First-principles data

a (001)-oriented Rb₈Na₁₆Sb₇AsSe₃₂ surface in #121 was studied in r²SCAN, where its surface energy equals 0.44 J/m². Within r2SCAN+rVV10, the (010) surface of ZnInAsTe in Pmn21 is found to have a surface energy of 0.41 J/m². Within r²SCAN, a (20-23)-oriented Sc₄SbS₃ surface in #194 is found to have a surface energy of 0.94 J/m². Within r²SCAN, a (021)-oriented AgZnInTe₃ surface in #20 is found to have a surface energy of 0.34 J/m². Within r²SCAN, a (111)-oriented Mg₁₅ZrSi₁₆O₄₈ surface in #35 is found to have a surface energy of 0.77 J/m². Within r²SCAN, a (010)-oriented SrReN₃ surface in #15 is found to have a surface energy of 0.67 J/m². Within r²SCAN, a (100)-oriented La₃SiCl₃ surface in #214 is found to have a surface energy of 0.51 J/m². Within r²SCAN, a (10-10)-oriented CaZn₂ surface in #194 is found to have a surface energy of 0.77 J/m². a (10-2)-oriented RaNb₂O₆ surface in #14 was studied in r²SCAN, where its surface energy equals 0.86 J/m². Within r2SCAN+rVV10, a (010)-oriented C₆H₆O₈N₄F₄ surface in #14 is found to have a surface energy of 0.16 J/m². Within r²SCAN, a (10-11)-oriented CuFe₈Ga₇Te₈O₄₈ surface in #149 is found to have a surface energy of 1.04 J/m². a (001)-oriented Mg₂HgCd₂Se₅ surface in #119 was studied in r2SCAN+rVV10, where its surface energy equals 0.25 J/m². Within r²SCAN, a (01-18)-oriented Ta₂Mo₅ surface in #166 is found to have a surface energy of 3.44 J/m². The (101) surface of tetragonal WSi2 in I4/mmm was studied in r²SCAN, where its surface energy equals 2.27 J/m². a (001)-oriented Bi₂₃TcTe₂₄Se₂₄ surface in #8 was studied in r2SCAN+rVV10, where its surface energy equals 0.40 J/m². Within r²SCAN, a (103)-oriented Fe₂RhPt₄Cu surface in #99 is found to have a surface energy of 1.96 J/m². Within r²SCAN, a (001)-oriented MnPd₃Cu₄ surface in #25 is found to have a surface energy of 1.71 J/m². Within r²SCAN, a (100)-oriented LiMgPdAl surface in #216 is found to have a surface energy of 1.22 J/m². a (116)-oriented Fe₃Rh₄Si surface in #139 was studied in r²SCAN, where its surface energy equals 2.12 J/m². Within r²SCAN, a (100)-oriented AgIr₂S₄ surface in #227 is found to have a surface energy of 0.82 J/m². a (21-30)-oriented Ni₂Sn surface in #194 (no spin) was studied in r²SCAN, where its surface energy equals 1.31 J/m². a (10-12)-oriented AlB2-type CaGa₂ surface was studied in r²SCAN, where its surface energy equals 0.95 J/m². a (011)-oriented Zr₃RuO surface in #63 was studied in r²SCAN, where its surface energy equals 1.92 J/m². a (100)-oriented Pt₃SnBi₂ surface in #63 was studied in r2SCAN+rVV10, where its surface energy equals 0.78 J/m². Within r2SCAN+rVV10, a (0001)-oriented PbGe₂I₆ surface in #166 is found to have a surface energy of 0.11 J/m². Within r²SCAN, a (131)-oriented Y₅Si₆ surface in #65 is found to have a surface energy of 1.09 J/m². Within r²SCAN, a (01-11)-oriented NiAgSn₂ surface in #164 (no spin) is found to have a surface energy of 1.01 J/m². Within r²SCAN, a (10-11)-oriented Zr₂N₂S surface in #164 is found to have a surface energy of 1.07 J/m². Within r²SCAN, the (110) surface of In2GeTe in I-42d is found to have a surface energy of 0.45 J/m². a (100)-oriented SrCa₃Ti₈F₄₀ surface in #8 was studied in r²SCAN, where its surface energy equals 0.18 J/m². Within r²SCAN, the (130) surface of CaGeO3 in Cmcm is found to have a surface energy of 0.82 J/m². a (20-25)-oriented La₂Rh₃Ga surface in #166 was studied in r²SCAN (remark: perhaps lowered by a distortion), where its surface energy equals 1.25 J/m².